DFT results

| compound | symmetry | system | method | result |
|---|---|---|---|---|
| ErMo15C8 | Cm | dilute-limit Er incorporation | DFT-r2SCAN | heat of solution of the dopant -0.01 eV; heat of solution of the dopant at saturation 1.22 eV; change of volume by one atom of the dopant 7.2 Å³ |
| Ta35MoN18 | Cm | dilute-limit Mo incorporation | DFT-r2SCAN | heat of solution of the dopant 0.69 eV; heat of solution of the dopant at saturation 0.77 eV; change of volume by one atom of the dopant -1.6 Å³; binding energy of the dopant with a vacancy 0.41 eV |